Compound  Theory  Minimum B–B separation [Å]  Shortest B-Ti contact [Å]  Minimum Ti–Ti separation [Å]
(21-32) twin GB in TiB2 (AlB2 prototype)  r²SCAN  1.72  2.15  2.70